Q: What does GGA-PBEsol give for FeCoSn3Si (C2, monoclinic)?
A: The B0 is 120 GPa.

Q: What does GGA-PBEsol give for Hf2ZrRu3Fe3Si3 (Imm2, orthorhombic)?
A: The B0 is 234 GPa.

Task: estimate the EAM (force field) result for MgTi2Au3 (P4/mmm) (remark: doubtful: it relaxed to a cell whose proportions differ from the given one's by over 8%).
Answer: B0 99 GPa

Task: estimate the r2SCAN meta-GGA result for hafnium oxide (P42/nmc, tetragonal).
Answer: B0 206 GPa
As measured, HfO2 (PbCl2 type, Pnma) has a bulk modulus of 340 GPa.

Q: What does GGA-PBEsol give for CuInPd (P21/m, monoclinic)?
A: The B0 is 143 GPa.

Q: What does HSE06 hybrid DFT give for YAgAu2 (P4/mmm, tetragonal)?
A: The B0 is 89 GPa.

Q: What does MACE-MPA-0 (machine-learned potential) give for LaNiGa5 (P4/mmm, tetragonal)?
A: The B0 is 72 GPa.

Q: What does GGA-PBEsol give for Ta2Mn (I4/mcm, tetragonal)?
A: The B0 is 222 GPa.

Task: estimate the GGA-PBEsol result for YSeF (P63mc).
Answer: B0 75 GPa

Q: What does DFT-LDA give for Hf2N2Se (Immm, orthorhombic)?
A: The B0 is 141 GPa.

Q: What does HISS give for ordered W0.5Mo0.5Pt (Pmmm, orthorhombic)?
A: The B0 is 335 GPa.

Task: estimate the GGA-PBEsol result for VRh7 (Fm-3m, cubic).
Answer: B0 292 GPa

Q: What does GGA-PBEsol give for rock-salt NaBr (Fm-3m)?
A: The B0 is 22 GPa.
Experiment gives it a bulk modulus of 19.9 GPa (rocksalt, 293 K).

Task: estimate the PET-OMAD-S (machine-learned potential) result for Ti3Ru (Pm-3n) (remark: doubtful: the cell is unstable against strain in DFT).
Answer: B0 144 GPa

Task: estimate the GGA-PBEsol result for Mn2Co3Tl (Cmmm).
Answer: B0 183 GPa

Task: estimate the GGA-PBEsol result for ordered In2.5Al0.5N2As (P3m1, trigonal).
Answer: B0 96 GPa

Q: What does GGA-PBEsol give for ilmenite-type magnesium metagermanate (R-3, rhombohedral)?
A: The B0 is 178 GPa.
In experiments on it, the bulk modulus is 195 GPa (ilmenite, powder, isothermal, diamond anvil cell XRD).

Q: What does vdW-DF3-opt1 give for KAlSbH (R3m)?
A: The B0 is 29 GPa.

Task: estimate the GGA-PBEsol result for ordered Cd0.75Hg0.25SbAs0.5P0.5 (Cm, monoclinic).
Answer: B0 43 GPa

Q: What does r2SCAN meta-GGA give for Co2Ir (P-6m2, hexagonal) (remark: not the ground state; doubtful)?
A: The B0 is 264 GPa.

Task: estimate the GGA-PBEsol result for Ca2PtAu3 (R-3m, rhombohedral).
Answer: B0 111 GPa

Task: estimate the GGA-PBEsol result for Ti3RuCN (Imm2).
Answer: B0 187 GPa

Task: estimate the PET-OMat-S (machine-learned potential) result for CuIn4AlSe8 (P-42m).
Answer: B0 28 GPa

Q: What does GGA-PBEsol give for Na6S2Se (I4/mmm, tetragonal)?
A: The B0 is 28 GPa.

Q: What does GGA-PBEsol give for Hf2ZrGa3Al6 (Fmmm)?
A: The B0 is 113 GPa.

Task: estimate the GGA-PBEsol result for CaTiGa (P4/nmm, tetragonal).
Answer: B0 52 GPa

Task: estimate the PET-OMat-S (machine-learned potential) result for CaNiCuSi (P63mc, hexagonal).
Answer: B0 76 GPa

Q: What does GGA-PBEsol give for PdPtAgAl (I4/mmm, tetragonal)?
A: The B0 is 173 GPa.

Task: estimate the GGA-PBEsol result for Al3BN2P2 (P-4m2, tetragonal).
Answer: B0 151 GPa

Task: estimate the GGA-PBEsol result for CsRb2As (Fm-3m, cubic).
Answer: B0 14 GPa

Task: estimate the MACE-MPA-0 (machine-learned potential) result for Sc5GaN6 (P2/m).
Answer: B0 196 GPa

Q: What does GGA-PBEsol give for ordered Na0.5Li0.5CaSb0.25As0.25P0.5 (Pm, monoclinic)?
A: The B0 is 37 GPa.